Pd₅B₂ [C2/c, no. 15], neutral Pd vacancy, site 8f at 0.21 0.07 0.31, Pd-rich
functional: DFT-r2SCAN
energy of formation: 1.6 eV